DFT results

crystal & symmetry & method & volume [Å³/atom] \\
\hline
Li6Au2Zn & P-3m1 & DFT (r2SCAN) & 15 \\
Ti5Co6In & Cmmm & DFT (r2SCAN) & 14 \\
Pb$_{2}$ZrTiO$_{6}$ & I4mm & r2SCANh & 13 \\
PdSb$_{3}$ & Im-3 & DFT (r2SCAN) & 27 \\